First-principles data

Calculations on the Al₃As₂GaSb₂(112̄0) surface in P3m1 (film 6.3 angstroms in thickness) with LDA (remark: doubtful: it includes the strain energy of another functional's geometry) yield an E_surf of 0.71 J/m².
With PBEsol, we obtain for Au₂Ga₂Zn in P3̄m1 a V/N of 17.6 Å³ per atom.
Calculations on a calcium-for-copper substitution (CaCu) in wurtzite-stannite CdCu₂S₄Si (substituted fraction x = 1/8) with LDA (remark: doubtful: it includes the strain energy of another functional's geometry) yield a substitution energy of -1.30 eV.
Calculations on a chlorine-for-oxygen substitution (ClO) (1-fold site) in a sheet of copper sulfate (CuSO₄) (substituted fraction x = 1/16) with PBEsol (remark: not the ground state; doubtful) yield a WF of 6.40 eV.
Calculations on a rhodium-for-aluminum substitution (RhAl) in chalcopyrite copper aluminum ditelluride (substituted fraction x = 1/8) with PBEsol (remark: doubtful) yield a substitution energy of 1.38 eV.
Calculations on the (101) surface of Pt2Ni3Al5 in P4/mmm (5.8 Å film) with PBEsol yield a WF of 4.26 eV.
Calculations on Ba₃LaSr₄Zn₂ in Amm2 with vdW-DF-cx yield a density of electronic states g(E) within roughly 0.4 eV on either side of the Fermi level of 1.106 states/eV per atom.
Calculations on the (11-20) surface of BaCo2F6 in P-31m (8.0 Å film) with HISS yield a theoretical band gap of 6.15 eV.
Calculations on a neutral vanadium-on-tantalum antisite defect in N₆Nb₄TaV in R3 (48-atom simulation cell, with respect to the elemental phases) with PBEsol yield a defect formation enthalpy ΔHf of 0.33 eV.
Calculations on a lithium-for-lead substitution (LiPb) in B1 lead telluride (substituted fraction x = 1/16) with MACE-MPA-0 (machine-learned potential) yield a substitution energy of -0.39 eV.
With HSE06, we obtain for BiCs₂I₆In in R3 (remark: doubtful) a V/N of 50.3 Å³ per atom.
Calculations on the AgCo₂Cu(112̄0) surface in R3̄m (film 7.7 angstroms in thickness) with HSE06 yield a theoretical band gap of 0.00 eV.